First-principles data

When a single O adatom on Ru(0001) is calculated with RPBE (remark: the same calculation in r2SCAN+rVV10 missed its lab check on barriers), the minimum activation energy for surface diffusion by hopping is 0.633 eV.

When the gas-phase silylation Ti(N(CH3)2)2Cl2 + SiH4 → Ti(N(CH3)2)2(SiH3)Cl + HCl is calculated with transition-state theory with Eckart tunneling on r2SCAN-D4//ωB97X-D3(BJ) (remark: not checked against measurements), the base-10 logarithm of the limiting high-pressure rate constant k∞ in cm³ molecule⁻¹ s⁻¹ at 100 °C is -39.3, the base-10 logarithm of the limiting high-pressure rate constant k∞ in cm³ molecule⁻¹ s⁻¹ at 200 °C is -33.9, the base-10 logarithm of the limiting high-pressure rate constant k∞ in cm³ molecule⁻¹ s⁻¹ at 300 °C is -30.2 and the base-10 logarithm of the limiting high-pressure rate constant k∞ in cm³ molecule⁻¹ s⁻¹ at 400 °C is -27.7.

We ran LAK on r2SCAN geometries on an O atom (bonded to 1 Ga and 3 Zn; 3.18 Å from the defect) at an O vacancy (charge +2; the missing O was bonded to 1 Ga and 2 Zn; nearest metals Zn at 1.9 Å, Ga at 2.4 Å, Zn at 2.5 Å, Ga at 2.8 Å and Zn at 3.6 Å) in amorphous mixed oxide of indium, gallium and zinc in the atomic proportions 1:3:6 (remark: such values missed their lab check; a learned potential made the glass) and found that its ¹⁷O C_Q is -2.55 MHz.

We ran LAK on r2SCAN geometries on an O atom (bonded to 1 In, 1 Ga and 2 Zn; to 1 In, 1 Ga and 1 Zn without the defect; 3.73 Å from the defect) at an O vacancy holding two H (charge 0; as two H on metals; the missing O was bonded to 2 In, 1 Ga and 1 Zn; nearest metals Ga at 1.7 Å, Zn at 2.0 Å, In at 2.2 Å, In at 2.6 Å and Zn at 3.3 Å) in amorphous InGaZnO4 (cooled at 3 K/ps) (remark: such values missed their lab check; a learned potential made the glass) and found that its ¹⁷O C_Q is -2.24 MHz.

When an O vacancy with added 2 H near the interface of amorphous HfO2 on amorphous InGa3Zn2O8 (1.0 Å into the amorphous HfO2 from interface 1) is calculated with HSE06 (remark: one site in one model; includes a wider rearrangement of the stack; a lower structure may be missing; the passivant doesn't stay bonded at the defect; not checked against measurements), the passivation reaction energy referenced to H2 molecules, with the Fermi level at mid-gap of amorphous InGa3Zn2O8 (negative = exothermic) is -3.13 eV.

When the reaction B-O + H2O → B-OH + H-O of one molecule with one B-O bond in borosilicate glass (Si30B8O72 model, Si:B = 15:4) (one typical 1.36 Å bond, attacked B coordination: 3 O, leaving O coordination: 1 B + 1 Si, angle at leaving O: 125°, molecule adjacent, before reaction) is calculated with r2SCAN+rVV10 (remark: the glass is a bond-switching model), the Bader charge on B at the site of attack is 2.44 e, the partial charge (Bader) on the leaving O is -1.62 e, the Bader effective charge of the O atom originating from the molecule is -1.32 e and the partial charge (Bader) on the transferred H is 0.67 e.

We ran ωB97M-V/SMD//B3LYP-D4 on hydrolysis of the Ge–S bond in the GeS2 cluster model GeH2(OH)-SGeH3 by H2O in aqueous solution (3 additional explicit water molecules, pure water, associative mechanism) (remark: this method missed its lab check) and found that its relative electronic energy of the pre-reactive complex (separated reactants set to zero) is -33.0 kJ/mol, its ΔEel(separated reactants → TS1, Ge–O formation + 3 H transfers) is 49.4 kJ/mol, its relative electronic energy of the adduct intermediate (separated reactants set to zero) is 39.9 kJ/mol and its product complex (PC) electronic energy relative to infinitely separated reactants is -1.7 kJ/mol.

We ran optB88-vdW//rev-vdW-DF2 on the surface reaction AlH2Cl_ads → AlHCl_ads + H_ads on IrAl(110), Al/Ir termination (remark: the same calculation in rev-vdW-DF2 missed its lab check) and found that its TS energy vs. gas-phase reactant is -3.27 eV.

When an I atom (bonded to 3 Co of the surface; one of 2 alike) of reacted SiH2I2 (split into SiH (on Co), H (on Co) and 2 × I (on Co)) on bare Co(0001) (coverage 1.19 per nm²) is calculated with PBEsol ΔSCF on r2SCAN+rVV10 geometries (remark: its lab check passed, but had no case like this; other products may be lower), the I 3d5/2 core-level binding energy relative to EF (calibrated against one experimental peak) is 619.55 eV.

We ran GGA-PBEsol on the band of the Al-N stretch of NH2 bonded to Al (mixed with the rock of NH2 bonded to Al; motion of the slab's own bonds; the higher in wavenumber of 2 such; one mode per cell) at the reacting site before the step N-H* + Hf(NMe2)4 → N-Hf(NMe2)3* + HNMe2 on AlN(10-10), with one NH2 on each top Al and one H on each top N (0.9 nm² cell) and found that its harmonic wavenumber is 750 cm⁻¹.

We ran r2SCAN on r2SCAN+rVV10 geometries on a surface Si atom (bonded to 3 Si, and to O of the adsorbate; 0.4 Å below the adsorbate-free surface's top heavy atom) beside intact adsorbed EtCOOH on bare Si(100), with buckled dimers (p(2×2)) (coverage 0.85 per nm²) and found that its atoms-in-molecules (AIM) charge on Si in the ground state is 0.81 e and its Si Bader charge (core-hole state, incl. hole charge) is -0.32 e.

We ran harmonic transition-state theory on rev-vdW-DF2 on the elementary step *Al(CH3)3 + *MoOCl3 → *Al(CH3)3Cl + *MoOCl2 on the Mo(110) surface (remark: this method missed its lab check on barriers; a pose with a barely broken bond is lower; only an estimate, as no saddle converged) and found that its lg(k_rev/s⁻¹) at 300 °C, site-normalised, unit coverages is 9.6.